Calculated properties

compound  space group  system  theory  remark  defect formation enthalpy ΔHf [eV]
MnSe  R3̄m  neutral Mn vacancy (V_Mn) (7-fold site), selenium-rich, 24 atoms/cell  MACE-MPA-0 (machine-learned potential)  not the ground state  -1.30
GaIn₄As₅  Cm  neutral Ga-on-In antisite defect (Ga_In) (site 1 of 4), relative to the pure elements, supercell of 30 atoms  optB88-vdW  doubtful: the cell isn't fully relaxed  -0.17
Rh₂PdS₄  I4₁/amd  neutral Rh vacancy (V_Rh), relative to the pure elements, supercell of 28 atoms  r²SCAN+rVV10  -  3.06
ZnLaF₅  C2/c  neutral Zn vacancy (V_Zn), relative to the pure elements, supercell of 28 atoms  r²SCAN+rVV10  doubtful: it includes the strain energy of another functional's geometry  9.26
In₈P₅As₃  P3m1  neutral In self-interstitial (Inᵢ), relative to the pure elements, supercell of 48 atoms  vdW-DF-cx  doubtful: it includes the strain energy of another functional's geometry  2.22
Hg₂Cd₂STe₃  P3m1  neutral Cd vacancy (V_Cd) (next to 4 Te), relative to the pure elements, supercell of 32 atoms  LDA  doubtful: it includes the strain energy of another functional's geometry  2.28
Al₂Ir₃Mn  P4/mmm  neutral Mn vacancy (V_Mn), relative to the pure elements, supercell of 24 atoms  LAK  doubtful: it includes the strain energy of another functional's geometry  2.45
Pb8S5SeTe2  P2/m  neutral Pb vacancy (next to 3 S, 2 Se and 1 Te), 32-atom cell, from the pure elements  PBEsol  -  2.19
Ga₃InSb₄  Pm  neutral Ga vacancy (V_Ga) (site 2 of 3), relative to the pure elements, supercell of 32 atoms  r²SCAN-L  doubtful: it includes the strain energy of another functional's geometry  2.24
InGaSTe  -  neutral Te-on-S antisite in a sheet, 36-atom cell, from the pure elements  PBEsol  -  0.50
BiKSSe  R3m  neutral S vacancy (V_S), relative to the pure elements, supercell of 28 atoms  PBEsol  -  2.23
Ti4Ir3  P-1  neutral Ti vacancy (site 5 of 5), 28-atom cell, Ti-rich  HSE06  doubtful: it includes the strain energy of another functional's geometry  2.86